{"compound": "FeCoPtNi", "space_group": "No. 47", "system": "uniaxially strained by -1.5% along [010]", "method": "EAM (force field)", "E_strain [meV/atom]": 0.491, "uniaxial stress σ (positive in tension) [GPa]": -0.853}
{"compound": "γ′-Fe4C", "space_group": "No. 221", "system": "(001) plane strained biaxially by +3%", "method": "WC", "remark": "doubtful: it includes the strain energy of another functional's geometry", "E_strain [meV/atom]": 35.14}
{"compound": "Na4Au2SbAs", "space_group": "No. 38", "system": "+1.5% biaxial strain parallel to (100), zero out-of-plane strain", "method": "PET-OMAD-S (machine-learned potential)", "E_strain [meV/atom]": 2.043, "mean in-plane stress σ∥ (positive = tensile) [GPa]": 0.908}
{"compound": "Pt4Pd", "space_group": "No. 12", "system": "+1% biaxial strain parallel to (001), zero out-of-plane strain", "method": "EAM (force field)", "E_strain [meV/atom]": 5.525, "mean in-plane stress σ∥ (positive = tensile) [GPa]": 5.692}
{"compound": "Sn3Si5", "space_group": "No. 35", "system": "uniaxially strained by -2% along [100]", "method": "DFT (LDA)", "E_strain [meV/atom]": 3.650, "uniaxial stress σ (positive in tension) [GPa]": -2.377}
{"compound": "Ag3Cu3Sn2", "space_group": "Pm", "system": "+0.8% biaxial strain in the (001) plane", "method": "PET-MAD-S 1.6 (machine-learned potential)", "E_strain [meV/atom]": 0.311, "mean in-plane stress σ∥ (positive = tensile) [GPa]": 0.419}
{"compound": "Pb2TeSeO6", "space_group": "No. 6", "system": "uniaxially strained by -2% along [010]", "method": "SevenNet-l3i5 (machine-learned potential)", "E_strain [meV/atom]": 0.989, "uniaxial stress σ (positive in tension) [GPa]": -0.909}
{"compound": "Ir3Co7", "space_group": "No. 156", "system": "(0001) plane strained biaxially by -0.5%", "method": "PET-OMat-S (machine-learned potential)", "E_strain [meV/atom]": 0.887, "mean in-plane stress σ∥ (positive = tensile) [GPa]": -2.339}
{"compound": "aluminum(III) oxide", "space_group": "No. 160", "system": "uniaxially strained by -1.2% along [0001]", "method": "PET-MAD-S 1.6+D3(BJ) (machine-learned potential)", "E_strain [meV/atom]": 1.587, "uniaxial stress σ (positive in tension) [GPa]": -4.820}
{"compound": "MnFePtPd", "space_group": "Cmmm", "system": "-1% biaxial strain in the (001) plane", "method": "SevenNet-0 (machine-learned potential)", "remark": "doubtful: it relaxed to a cell whose proportions differ from the given one's by over 8%", "E_strain [meV/atom]": 3.866, "mean in-plane stress σ∥ (positive = tensile) [GPa]": -4.707}
{"compound": "CoNi4Si10", "space_group": "R-3m", "system": "-2.25% uniaxial strain along [0001], other dimensions held", "method": "MACE-MPA-0 (machine-learned potential)", "E_strain [meV/atom]": 6.106, "uniaxial stress σ (positive in tension) [GPa]": -6.843}
{"compound": "Hf2TiCrN4", "space_group": "No. 10", "system": "(100) plane strained biaxially by +1.5%", "method": "PET-OMat-S (machine-learned potential)", "E_strain [meV/atom]": 6.737, "mean in-plane stress σ∥ (positive = tensile) [GPa]": 6.980}
{"compound": "ilmenite-type MnNiO3", "space_group": "No. 148", "system": "(0001) plane strained biaxially by -0.8%", "method": "PET-OMat-S (machine-learned potential)", "E_strain [meV/atom]": 1.353, "mean in-plane stress σ∥ (positive = tensile) [GPa]": -2.777}
{"compound": "Sc3In2N5", "space_group": "No. 12", "system": "uniaxially strained by +1% along [001]", "method": "DFT-PBE", "E_strain [meV/atom]": 1.262, "uniaxial stress σ (positive in tension) [GPa]": 3.242}
{"compound": "zinc-blende SiGe", "system": "+1% biaxial strain parallel to (001), zero out-of-plane strain", "method": "Tersoff (force field)", "E_strain [meV/atom]": 2.605, "mean in-plane stress σ∥ (positive = tensile) [GPa]": 1.921}
{"compound": "AlB2N3", "space_group": "No. 186", "system": "(0001) plane strained biaxially by +1%", "method": "PET-MAD-S 1.6 (machine-learned potential)", "E_strain [meV/atom]": 3.244, "mean in-plane stress σ∥ (positive = tensile) [GPa]": 6.875}
{"compound": "Ga3AsP2O12", "space_group": "C2", "system": "+1.6% biaxial strain in the (001) plane", "method": "DFT-r2SCAN", "E_strain [meV/atom]": 0.883, "mean in-plane stress σ∥ (positive = tensile) [GPa]": 1.056}
{"compound": "MgInAlO4", "space_group": "No. 160", "system": "uniaxially strained by +1% along [1-100]", "method": "DFT-PBEsol", "E_strain [meV/atom]": 0.594, "uniaxial stress σ (positive in tension) [GPa]": 1.701}
{"compound": "pyrophanite (MnTiO3)", "space_group": "R-3", "system": "-1.5% biaxial strain in the (0001) plane", "method": "PET-OMat-S (machine-learned potential)", "E_strain [meV/atom]": 5.547, "mean in-plane stress σ∥ (positive = tensile) [GPa]": -5.329}
{"compound": "CoCuAl", "space_group": "F-43m", "system": "+1% biaxial strain in the (111) plane", "method": "MACE-MPA-0 (machine-learned potential)", "E_strain [meV/atom]": 0.540, "mean in-plane stress σ∥ (positive = tensile) [GPa]": 0.647}
{"compound": "In2GaP3", "space_group": "No. 156", "system": "(0001) plane strained biaxially by +0.5%", "method": "PET-OMat-S (machine-learned potential)", "E_strain [meV/atom]": 0.512, "mean in-plane stress σ∥ (positive = tensile) [GPa]": 0.664}
{"compound": "K3Ca2SbO6", "space_group": "No. 70", "system": "uniaxially strained by -2.4% along [010]", "method": "MACE-MPA-0+D3(BJ) (machine-learned potential)", "E_strain [meV/atom]": 3.615, "uniaxial stress σ (positive in tension) [GPa]": -3.340}
{"compound": "Cd2SO", "space_group": "P4/mmm", "system": "-1% biaxial strain in the (110) plane", "method": "PET-OMat-S (machine-learned potential)", "E_strain [meV/atom]": 1.644, "mean in-plane stress σ∥ (positive = tensile) [GPa]": -1.536}
{"compound": "arsenic anhydride", "space_group": "No. 43", "system": "(100) plane strained biaxially by +1.2%", "method": "DFT-PBEsol", "E_strain [meV/atom]": 0.305, "mean in-plane stress σ∥ (positive = tensile) [GPa]": 0.501}